Simulation summary

[vdW-DF-C09] Ge3 Ni6 Si1 Ti1 [P-6m2] (remark: doubtful: it includes the strain energy of another functional's geometry): energy of mixing ΔE_mix (reference states: Ni₆TiGe₄ and Ni₆TiSi₄, both in space group P-6m2) = -19.73 meV/atom